DFT results

With PBEsol + Boltzmann transport with a constant relaxation time, we obtain for MnP-type TeZr (r2SCAN structure, axes b < c < a) (remark: the same calculation in r2SCAN missed its lab check on Hall coefficients for a constant mean free path) a normal Hall coefficient at 295 K (low field along a, negative for n-type conduction) of -17.0 ×10⁻¹⁰ m³/C, an ordinary Hall coefficient R$_0$ at 295 K in a weak field parallel to b (negative for electron-like carriers) of 10.6 ×10⁻¹⁰ m³/C, a low-field ordinary R$_H$ (295 K, H ∥ c) of -14.8 ×10⁻¹⁰ m³/C and an ordinary R$_H$ at 295 K (low-field limit, directional average, negative if electron-like) of -7.09 ×10⁻¹⁰ m³/C. Calculations on ThSi2-type BaGe2 (I41/amd) (r2SCAN structure) with r²SCAN + Boltzmann transport with a constant mean free path (remark: this method missed its lab check; the bands' parts of the mean Hall coefficient nearly cancel, so unequal scattering could change even its sign) yield a normal Hall coefficient at 295 K (low field along a, negative for n-type conduction) of 1.15 ×10⁻¹⁰ m³/C, a low-field ordinary R$_H$ (295 K, H ∥ c) of 6.76 ×10⁻¹⁰ m³/C and an ordinary R$_H$ at 295 K (low-field limit, directional average, negative if electron-like) of 3.02 ×10⁻¹⁰ m³/C.